Computed values

formula  system  method  remark  result
substitutional S on the As site at the TiN(001)/In0.5Ga0.5As(001) interface  0.72×10¹⁴ per cm²  r²SCAN  the reference site may not be converged; an idealized interface; this method failed its lab check on Si and Ge  segregation energy (from the interior of In0.5Ga0.5As) -1.14 eV
TiSi(101)/Si(001) contact with In dopant atoms on interfacial Si sites  1.69×10¹⁴ per cm²  HSE  an idealized interface; the same calculation in r2SCAN failed its lab check  segregation energy (from the interior of Si) -1.25 eV; segregation energy (from the interior of TiSi) -1.80 eV; partition energy (inside TiSi less inside Si) 0.55 eV; shift of the electron barrier (doped less clean) 0.03 eV
Ga_Si at the abrupt SiO2/Si(111) interface  0.49×10¹⁴ per cm²  r²SCAN  a nearly equal site gives another shift; an idealized interface; this method failed its lab check  segregation energy (from the interior of Si) -0.23 eV
In0.25Ga0.75N on (0001) GaN with C substitution for N at the interface  2.85×10¹⁴ per cm²  HSE  -  segregation energy (from the interior of GaN) -0.17 eV; segregation energy (from the interior of In0.25Ga0.75N) -0.03 eV; partition energy (inside In0.25Ga0.75N less inside GaN) -0.15 eV